Computed values

4H-SiC (P63mc), P on Si's site next to vanadium (V, which isn't a vacancy) on Si's site, 4H polytype, charge +1, C1 symmetry, local vibrational mode: the only one, mostly of atoms other than the defect's P, in a phonon gap | RPBE at r2SCAN's lattice (remark: its lab check passed, but had no case like this) | harm. freq. 677 cm-1
N vacancy decorated with 2 H atoms in the interfacial region of Si3N4 on Si(001), 0.3 Å into the a-Si3N4 from interface 1 | HISS (remark: one site in one model; a metastable level in HSE06; the passivant doesn't stay bonded at the defect; the same calculation in HSE06 missed its lab check) | defect level (+3/+2) above EV of silicon 0.03 eV
surface reaction CCHCHCHCC* + O* ⟶ CCCHCHCC* + OH* on the Ir(100) slab | rev-vdW-DF2 | d(C–H) at the transition state for the bond being cleaved 1.55 angstrom | H-O separation at the saddle point for the nascent bond 1.20 angstrom | absolute value of the transition-state imaginary frequency, frozen slab 1572 cm-1 | net adsorbate charge at the transition state from Bader analysis -1.47 e | ZPE(TS) − ZPE(reactant state) -0.15 eV
an intermediate of the gas-phase ligand exchange Hf(N(CH3)2)3Cp + AlH3 → HfH(N(CH3)2)2Cp + AlH2(N(CH3)2), singlet, with both the old and the new bonds | r2SCAN-D4//ωB97X-D3(BJ) (remark: not checked against measurements) | ΔH_298 with respect to the isolated reactants -163.1 kJ/mol
amorphous InGaZnO4 slab bearing 6.9 OH per square nanometer of surface, band of the umbrella of CH3 bonded to C (2 modes per cell) at the reacting site before the step O-AlMe(OiPr)* + H2O → O-Al(OH)(OiPr)* + CH4 (earlier: AlMe2(OiPr) monomer binds at O-H and loses Me as CH4), simulation cell of 1.2 nm² | DFT (PBEsol) (remark: not checked against measurements; one small patch, and a learned potential made the glass) | IIR per cell (E ⊥ surface) 6.0 km/mol
hydroxylated anatase TiO2 (001) facet with 4.7 singly coordinated OH groups per nm², surface Ti atom (bonded to 5 O, and to O of the adsorbate; 1.6 Å below the adsorbate-free surface's top heavy atom; one of 2 alike) beside intact adsorbed Si(nPr)(OMe)3, θ = 0.78 nm⁻² | PBEsol ΔSCF on r2SCAN+rVV10 geometries (remark: its lab check passed, but had no case like this; the real surface's full reconstruction is left out; less sure, as electrons probably drifted into a level that the hole pulls down; less sure for a transition metal in a compound) | Ti 2p3/2 core-level shift with respect to the substrate line -0.08 eV
pristine MgO(100), Si atom (in Cl3Si; bonded to 3 Cl, and to Mg of the surface) of the adsorbed product of the step Si2Cl6 → SiCl3* + SiCl3* (SiCl3 = trichlorosilyl), θ = 0.71 nm⁻² | HSE06 ΔSCF on r2SCAN+rVV10 geometries (remark: not checked against measurements; the product may have lower forms) | Si 2p3/2 core-electron binding energy shift (ΔCEBE) relative to Si bound to 3 Cl and Si in an isolated Si2Cl6 molecule -3.48 eV
the reaction HI* → H* + I* on Ru(0001) precovered with 1.3 PhEt per nm², 1.59 nm² cell, PhEt: ethylbenzene | optB88-vdW//rev-vdW-DF2 (remark: not checked against measurements) | reaction energy for separately adsorbed reactants and products -2.17 eV
amorphous In-Ga-Zn oxide (In:Ga:Zn = 1:1:4), Zn atom (bonded to 4 O; 3.53 Å from the defect) at interstitial H (charge -1; as H on metal; nearest metals Zn at 1.9 Å, In at 1.9 Å, Zn at 2.2 Å, Zn at 2.5 Å and Zn at 3.2 Å) | LAK on r2SCAN geometries (remark: such values missed their lab check; a learned potential made the glass; usually not the lowest form at this charge; includes a lasting rearrangement of the glass) | ⁶⁷Zn NQCC (C_Q) -25.5 MHz
clean RuAl(110), ordered monolayer of the carboxylic acid C9H18O2 (R-COOH → RCOO* + ½ H2, R = octyl), packing density 5.32 molecules/nm², 2 per supercell | optB88-vdW on rev-vdW-DF2 geometries (remark: not checked against measurements; r2SCAN+rVV10's magnetism here may be an artefact) | energy of reaction per attached molecule starting from the unfunctionalised substrate and the gas (negative if downhill) -2.35 eV
2H-WSe2 (P63/mmc), Cl on Se's site next to P on Se's site, 2H polytype, at the measured lattice, charge 0, C3v symmetry, local vibrational mode: the 2nd highest of 2, 2-fold degenerate | DFT (PBEsol) | harm. freq. 334 cm-1
amorphous In-Zn oxide (In:Zn = 1:2), Zn atom (neighbours O at 1.93, 1.95 and 1.98 Å; H at 1.65 Å; nearest metal Zn at 2.77 Å; 1.65 Å from the defect) at interstitial H (charge -1; as H on metal; nearest metals Zn at 1.7 Å, In at 2.0 Å, Zn at 2.7 Å, In at 2.8 Å and Zn at 2.9 Å) | LAK ΔSCF on r2SCAN geometries (remark: not checked against measurements; a learned potential made the glass; usually not the lowest form at this charge; includes a lasting rearrangement of the glass; without the cell's charged background, about 0.2 eV higher per unit of positive charge) | Zn 2p BE shift vs. mean Zn BE of the defect-free film -0.05 eV
cubic AlGa7As8 (F-43m, cubic), Mo(i) center, ordered alloy | HSE06 hybrid DFT (remark: a lower state may be missing; unreliable, as a larger cell changes the relaxation energy greatly; this method missed its lab check on levels) | relaxation energy E_rel (hole capture, initial charge 0) 0.16 eV | average phonon energy ⟨ħω⟩ for hole trapping at a defect of charge 0 24 meV
Al2Sc (Fd-3m), free-standing 0.5 nm thick (100) film, 5 atomic layers, both faces Al-terminated, 300 K, current along the more conductive in-plane <110> axis, by projection on atomic spheres | r2SCAN meta-GGA | fraction of the ballistic conductance carried by layer 1 from the top (Al) 15.6 % | fraction of the ballistic conductance carried by layer 2 from the top (Sc) 31.3 % | fraction of the ballistic conductance carried by layer 3 from the top (Al) 6.2 %
attack of aqueous F⁻ that breaks the Si–Si bond of the SiGe cluster model Si(OH)3-Si(GeH3)3, microsolvated by 3 extra waters, 1 mol/L etchant, associative route | ωB97M-V/C-PCM//B3LYP-D4 (remark: this method missed its lab check; the change with temperature is unreliable) | per-bond log10 TST rate (rate in s⁻¹) for 1 M etchant at T = 80 °C 5.1
tetragonal Al3Os2 (I4/mmm, tetragonal), (O(i)–v(Al)) defect complex, Al vacancy at Wyckoff 2a | LAK + defect scattering theory (remark: not checked against measurements; only metastable, as the same atoms are lower as a pair) | average residual resistivity per at.% over crystal directions, dilute limit 66.3 μΩ cm per at.%
(100) surface of β-ZrF4 with one ZrF4 unit added, ligand transfer F* + NbCl5 → Cl* + NbFCl4, which hands Cl to the added Zr atom (originally bonded to 6 F), cell area 1.54 nm² | transition-state theory on RPBE//r2SCAN+rVV10 (remark: r2SCAN+rVV10 missed its lab check on barriers; a higher saddle may lie on the way; a lower path may exist) | log10 r (r in s⁻¹ per free site) from the gas phase at 1 Torr, 150 °C -6.1 | log10 r (r in s⁻¹ per free site) from the gas phase at 1 Torr, 250 °C -5.1 | log10 r (r in s⁻¹ per free site) from the gas phase at 1 Torr, 350 °C -4.3
SiI3CH2CHCH2* → SiI2CH2CHCH2* + I* on Co/Si-terminated CoSi2(110) | harmonic transition-state theory on optB88-vdW//rev-vdW-DF2 (remark: the same calculation in rev-vdW-DF2 missed its lab check on barriers) | log10 of the forward rate constant in s⁻¹ at 200 °C 6.2 | log10 of the forward rate constant in s⁻¹ at 300 °C 7.4 | log10 of the forward rate constant in s⁻¹ at 400 °C 8.2 | log10 of the reverse reaction rate per site in s⁻¹ at unit coverages and 300 °C -5.8 | log₁₀ of the surface reaction probability per collision from the gas phase at 300 °C 0.0
wurtzite GaN (P63mc), B on Ga's site next to Fe on Ga's site, charge -1, spin 2, about C1 symmetry, nucleus: Ga with 4 N at 1.90 to 2.01 Å, 3.09 Å from the atom with the most spin | DD-PBE0 on HSE06 geometries (remark: the isotropic part lacks core polarization) | isotropic hyperfine parameter a(⁶⁹Ga) 7.58 MHz | ⁶⁹Ga anisotropic hyperfine parameter b (A∥ = a + 2b) 0.54 MHz
Mo substituting for Al at the Σ5 (310)[001] symmetric tilt grain boundary in θ-CuAl2, boundary loaded with 1.1 solute atoms per nm² | PBEsol + Landauer transport (remark: the same calculation in r2SCAN missed its lab check on pure metals' clean boundaries; may include another fault beside the boundary; may not be converged) | additional specific resistance due to the solute 0.304 fΩ m² | RA 0.751 fΩ m² | electron reflection coefficient R (mean) 41.8 % | specific Landauer conductance (per unit area) 0.5567 ×10¹⁵ S/m²
tetragonal BaTiO3(001) thin film (space group P4mm) with platinum (001) top and bottom electrodes shorted together, single-domain abrupt model, 17 cation planes ending in BaO, fcc Pt strained to the film, every outermost cation at the top interface swapped for Ca, P pointing away from the top interface, planes counted from the interface P points away from | r2SCAN+rVV10 (remark: not checked against measurements) | layer-resolved out-of-plane cation–anion polar shift (cation layer 13) 0.14 angstrom | layer-resolved out-of-plane cation–anion polar shift (cation layer 14) 0.15 angstrom | layer-resolved out-of-plane cation–anion polar shift (cation layer 15) 0.15 angstrom | layer-resolved out-of-plane cation–anion polar shift (cation layer 16) 0.14 angstrom | layer-resolved out-of-plane cation–anion polar shift (cation layer 17) 0.17 angstrom
baddeleyite-type HfO2, (S(O)–Zr(Hf)) defect complex, most stable geometry for each charge state | r2SCAN meta-GGA (remark: not checked against measurements) | relaxation volume for q = -1, EF at the VBM 7.4 Å³ | Ω_rel for q = -1 with EF at the conduction-band minimum 6.5 Å³
amorphous Al2O3 bearing 7.2 OH groups per square nanometer, surface O atom (bonded to H and 2 Al, and to Hf of the adsorbate; donating an H bond to O; 1.4 Å below the adsorbate-free surface's top heavy atom) beside intact adsorbed Hf(OEt)4, θ = 0.45 nm⁻² | r2SCAN+rVV10 (remark: one small patch, and a learned potential made the glass; the surface is metastable, as it has a lower form; a bond of the surface opens) | internuclear distance of the oxygen-hydrogen bond 0.99 angstrom | smallest bond length d(O–Al) 1.84 angstrom | largest bond length d(O–Al) 1.95 angstrom | bond length between surface O and adsorbate Hf 2.42 angstrom | H···O distance as donor D in D–H···O 1.83 angstrom
Si, Si(i) center, M_tot = 1 μ_B at q = +1, M_tot = 0 μ_B at q = 0, metastable state at q = 0 | HSE06 hybrid DFT (remark: one charge is never the lowest (negative U); one vibration describes it poorly; such values missed their lab check) | mean number of phonons emitted (Huang–Rhys factor) on relaxing in charge state +1 from the charge 0 geometry 23 | effective harmonic phonon energy of the q = +1 potential energy curve in the +1/0 configuration coordinate diagram 19 meV | mean number of phonons emitted (Huang–Rhys factor) on relaxing in charge state 0 from the charge +1 geometry 17 | effective harmonic phonon energy of the q = 0 potential energy curve in the +1/0 configuration coordinate diagram 12 meV | spectral width of the emission at T = 0 K (e⁻ capture, initial q = +1) 0.10 eV | PL FWHM (0 K, hole capture, initial charge 0) 0.19 eV